r2SCAN meta-GGA predicts that the neutral point defect V_In (site 3 of 3) in In5Al in Cmmm (periodic cell with 36 atoms) (remark: doubtful: the cells may differ in a second way, such as a distortion that only some of them made, so their differences needn't come from the stated change) has a mean outward NN displacement Δr around the defect of -0.090 Å and a largest displacement of a host atom of 1.132 Å.
HSE06 hybrid DFT predicts that the point defect Ba_Sr in SrRuIr2Ga4 in R-3m (substituted fraction x = 1/4) has a ΔE_sub of 0.35 eV.